Calculated properties

Formula  Symmetry  Method  Elongation of the crystal's equilibrium form  Wulff shape flatness  Surface area fraction of the dominant form on the equilibrium crystal shape [%]  ⟨γ⟩_Wulff [J m-2]  5 nm particle formation energy [eV atom⁻¹]  Degree of sphericity of the equilibrium crystal habit
B2V3  P4/mbm  r2SCAN  1  1.06  38  3.725  -0.512  0.96